DFT results

With r²SCAN on HSE06 geometries, we obtain for a La–vacancy defect pair (LaHf–VO) in polar orthorhombic hafnium(IV) oxide in Pca2₁ (S = 1/2 center of charge 0 and roughly C1 symmetry, on the O site coordinated by 3 Hf at 2.10 Å on average) (remark: the electron may be partly the host's own) an integrated spin density summed over all Hf sites of 0.47 electrons, an integrated spin density summed over all La sites of 0.21 electrons and an integrated spin density summed over all O sites of 0.32 electrons. Calculations on the band of the C-C stretch of CH bonded to two C (mixed with the bend of CH bonded to two C; 2 modes per cell) at the reacting site after the step Si-H* + Ir(acac)3 → Si-Ir(acac)2* + Hacac on H-saturated Si(100)-2×1 (two H per dimer, one on each Si) (lateral cell size 1.2 nm²) with DFT-PBEsol (remark: the product may have lower forms) yield an intensity-weighted band centre (harmonic) of 1520 cm⁻¹. Calculations on an extra S atom in amorphous MoN (mean over cells, no tunneling) with RPBE + harmonic transition-state theory on rescaled r²SCAN geometries and vibrations (remark: not checked against measurements; a most stable site has a host atom moved to another place, and a lower one may have been missed; an unconverged hop may be higher; leaves out a cell with no converged saddle; for H in metallic glasses such barriers are mostly above the measured ones; a learned potential made the glass; may be off by several orders of magnitude) yield a decimal logarithm of diffusivity D in m²·s⁻¹ at T = 25 °C of -63.1, a decimal logarithm of diffusivity D in m²·s⁻¹ at T = 100 °C of -51.9 and a decimal logarithm of diffusivity D in m²·s⁻¹ at T = 400 °C of -32.0. With LAK with a full core hole on r²SCAN geometries, we obtain for an O atom (neighbours Zn at 1.94 Å (which has 4 O), In at 2.17 Å (5 O), In at 2.23 Å (6 O), In at 2.29 Å (6 O)) in amorphous In-Ga-Zn-O (In:Ga:Zn = 2:2:1) (quenched structure 1, no defects, broadening of 1 eV, energy axis shifted so the ZnO peak matches experiment) (remark: not checked against measurements; a learned potential made the glass) a σ_peak (O K-edge absorption, 1st of 3 peaks) of 0.91 Mb, an absolute height of the 2nd of 3 peaks in the oxygen K-edge absorption spectrum of 0.76 Mb and an oxygen K-edge X-ray absorption cross section at peak 3 of 3 of 0.80 Mb.